Simulation summary

r²SCAN+rVV10 run on LiF(100)/PrScO3(101) stack, coincidence cell 2 finished: W_sep = 1.08 J/m², shortest interatomic distance across the interface = 1.94 Å, interface dipole potential step ΔV = -0.168 eV